When Ti3Ba2O8 (C2/m) is calculated with r²SCAN, the energy spacing of the two uppermost valence bands is 0.09 eV.

We ran r²SCAN on Sr3Li4Ge2N6 (C2/m) and found that its E_f is -0.73 eV/atom.

We ran r²SCAN on AlB2-type hafnium diboride and found that its reflectivity at 450 nm is 52 %, its reflectivity at 550 nm is 51 %, its reflectivity at 633 nm is 53 % and its reflectivity at 650 nm is 54 %.

When PdCuSe4 (C2/m) is calculated with r²SCAN, the E_f is -0.16 eV/atom.

When C16H10N4 (P-1) is calculated with r2SCAN with spin–orbit coupling, the SOC-induced valence-band spin splitting is 0.00 meV, the valence-band spin-splitting coefficient α is 0.00 eV Å, the conduction-band spin splitting Δ_c is 0.00 meV and the spin-splitting coefficient α_CB is 0.00 eV Å.

When K2NiCO7P (P2_1/m) is calculated with r2SCAN+U, the number of 3p electrons per potassium atom in filled states is 6.0, the occupied K 3p band center relative to the valence band maximum is -11.50 eV, the number of 3d electrons per nickel atom in filled states is 8.1, the occupied Ni 3d band center relative to the valence band maximum is -3.36 eV, the number of 2p electrons per carbon atom in filled states is 1.4 and the occupied C 2p band center relative to the valence band maximum is -6.58 eV.

When PbSrBaCl6 (P-31c) is calculated with r2SCAN+rVV10, the absolute value of eQV_zz/h at the strontium nucleus is 12.6 MHz, the position of the highest-frequency peak in the strontium NQR spectrum is 2.10 MHz, the V_zz at the Pb nucleus is 4.59 ×10²¹ V/m², the electric field gradient asymmetry η at the lead nucleus is 0.00, the V_zz at the Cl nucleus is 4.30 ×10²¹ V/m² and the electric field gradient asymmetry η at the chlorine nucleus is 1.

We ran r²SCAN on InZn2Au2Ca (P-3m1) and found that its absolute value of eQV_zz/h at the zinc nucleus is 22.0 MHz and its position of the highest-frequency peak in the zinc NQR spectrum is 6.59 MHz.